r²SCAN gives Cs$_{2}$Ag$_{2}$CrO$_{4}$ in #12 a largest local spin magnetic moment μ$_{spin}$ of 2.960 μ_B.

r²SCAN gives Sr2Cu2CrO5 in Immm a largest local spin magnetic moment μ$_{spin}$ of 3.420 μ_B.

GGA-PBEsol predicts that CdMnZnS$_{3}$ in #44 (+1.5% biaxial strain in the (001) plane) has a largest local spin magnetic moment μ$_{spin}$ of 3.908 μ_B, an energy relative to the unstrained structure of 1.596 meV per atom and an average in-plane stress (σ$_{xx}$ + σ$_{yy}$)/2 (tensile > 0) of 0.852 GPa.

DFT-LDA predicts that NiSnV$_{2}$O$_{8}$ in #12 has a largest local spin magnetic moment μ$_{spin}$ of 1.511 μ_B.

PBE+U predicts that SrCr$_{2}$As$_{2}$O$_{8}$ in #1 has a largest local spin magnetic moment μ$_{spin}$ of 3.740 μ_B.

GGA-PBE gives In$_{2}$MnSnTe$_{4}$ in #121 (+1.6% biaxial strain in the (001) plane) a largest local spin magnetic moment μ$_{spin}$ of 3.950 μ_B.

GGA-PBE gives Ti$_{3}$VNi$_{2}$ in #227 a largest local spin magnetic moment μ$_{spin}$ of 0.000 μ_B.

r²SCAN gives Rb$_{4}$Cu$_{3}$CoF$_{12}$ in #38 a largest local spin magnetic moment μ$_{spin}$ of 2.810 μ_B.